DFT results

RPBE on rescaled r²SCAN geometries run on Rh (#225), freestanding 1.21 nm (110) film, 9 atomic layers, 300 K, current along [1-10] (remark: not checked against measurements; functionals differ widely on its moments) finished: conductance per unit width in the ballistic limit = 26.5 G₀/nm, area-normalized ballistic conductance = 1.68 ×10¹⁵ S/m², specific ballistic conductance (G/A) divided by its bulk value = 0.742, conductivity relative to bulk at the same constant relaxation time = 0.561
HISS run on Si dangling bond with three Si back-bonds near the SiO2/Si0.75Ge0.25(001) interface, the Si0.75Ge0.25 strained to Si, 0.8 Å into the Si0.75Ge0.25 from interface 2, total charge 0, reaction: Si• + HF → Si-F + H (remark: one path at one site in one model; the released atom ends up bonded, not free; the products have a lower arrangement; not checked against measurements) finished: FS energy referenced to the separated reactants, neutral dangling bond and gas-phase HF = -0.31 eV
DFT (LDA) run on zinc blende Al0.67Sc0.33N with Ga on 25% of the cation sites, stress-free, one quasi-random Al20Sc16Ga12N48 cell (remark: the same calculation in HSE06 missed its lab check) finished: theoretical electronic band gap (counting any defect levels) = 2.9 eV
r²SCAN-D4//ωB97X-D3(BJ) run on gaseous AuCl3, name: gold trichloride (remark: not checked against measurements) finished: ionization energy (adiabatic, cation rearranged) = 10.13 eV, EA_v = 3.98 eV, electron affinity E(optimized neutral) − E(optimized anion) = 4.36 eV, E(neutral) − E(anion) at the anion's equilibrium geometry = 4.58 eV
DFT-HSE06 run on alpha-Al2O3 (#167), Pd-on-Al substitution, in its lowest form at each charge (remark: not checked against measurements) finished: (+/0) CTL above the VBM = 2.94 eV, pressure coefficient of ε(+1/0) − EV = 13 meV/GPa, ∂(E_CBM − ε(+1/0))/∂P = 38 meV/GPa
DFT-PBEsol run on rutile TiO2 with 1 Mg for Ti and 2 interstitial H in 8 formula units, lowest arrangement found, stress-free, space group Cm (remark: not checked against measurements) finished: lowest non-acoustic phonon frequency at the gamma point (26-atom cell, LO-TO splitting omitted) = 65 1/cm, maximum optical phonon frequency at Γ (26-atom cell, LO–TO splitting neglected) = 3212 1/cm
rev-vdW-DF2 run on reaction chd* → cyclo[CH2CHCHCHCHCH]* + H* on Ru(0001) precovered with 9.8 O per nm², 1.02 nm² cell, chd: 1,3-cyclohexadiene (remark: this method missed its lab check on clean surfaces' barriers; an adsorbed state may be short-lived) finished: activation energy of the reverse reaction from the separately adsorbed products = 0.59 eV
transition-state theory on HSE06-D3(BJ)//r²SCAN+rVV10 (no better than guessing on published processes) run on amorphous WO3 with 4.1 OH per nm² (a model of tungsten's native oxide) versus amorphous SiO2 with 4.1 OH per nm², initial uptake of dimethylbis(methylcyclopentadienyl)hafnium with no inhibitor, precursor at 10 Pa (remark: r2SCAN+rVV10 missed its lab check on sticking probabilities; first steps on ideal surfaces, not a film's selectivity; one patch of a glass that a learned potential made; the slab has a lower form; this approach missed its lab check on selectivity) finished: decades of uptake selectivity, oxidised W over SiO2, at 150 °C = 0.2, decades of uptake selectivity, oxidised W over SiO2, at 250 °C = 1.1, decades of uptake selectivity, oxidised W over SiO2, at 350 °C = 1.8